First-principles data

DFT (r2SCAN) run on tetragonal Li1 Na1 S1 [No. 129], Pb on the Na site, 6.25% Pb finished: total spin moment m_s of the cell = 1 μB, largest local spin magnetic moment μ_spin = 0.316 μB
DFT (LDA) run on (010) orthorhombic C1 Na1 surface [No. 71], 10.8 Å film (remark: doubtful: it includes the strain energy of another functional's geometry) finished: specific surface energy = 0.62 J/m²
DFT (PBEsol) run on Pd7Cu4In [P-1], (001) surface, 19.8 Å film finished: specific surface energy = 1.66 J/m²
DFT (r2SCAN) run on orthorhombic Au1 S4 Sc1 Sn1 [No. 74] finished: formation energy per atom = -0.97 eV per atom
DFT (r2SCAN) run on antifluorite Mg2Ge, Be on the Mg site, 1 in 32 finished: substitutional energy = 1.58 eV
GAM run on RuNi4Al5 [P4/mmm] finished: DOS within ~0.2 eV of E_F = 0.476 states/eV per atom
DFT (r2SCAN) run on ZrSc3N4 [Pm-3m], P substituting for N (next to 6 Sc), 1 in 16 finished: DOS within ~0.4 eV of E_F = 0.154 states/eV per atom
SCAN run on TiSiC2 [Pmc21], (010) surface, 11.9 Å film (remark: doubtful: it includes the strain energy of another functional's geometry) finished: specific surface energy = 2.30 J/m²